Computed values

When Ta3C (Cmmm) is calculated with DFT-r2SCAN, the net moment is 0.0 μB per atom.
When Na2SiTeO6 (R3) is calculated with DFT-r2SCAN, the net moment is 0.0 μB per atom.
We ran DFT-r2SCAN on Pd5Pt5Al2 (C2/m) and found that its net moment is 0.0 μB per atom.
We ran r²SCAN+rVV10 on Ba3Y2O6 (I4/mmm) and found that its net moment is 0.0 μB per atom.